Computed values

Q: What does RPBE at r²SCAN's lattice give for the C(i)–N(Si) center in elemental silicon-I (charge -1, C1 symmetry, local vibrational mode: the 2nd highest of 5)?
A: The harmonic wavenumber (64-site cell, one k-point) is 698 cm-1.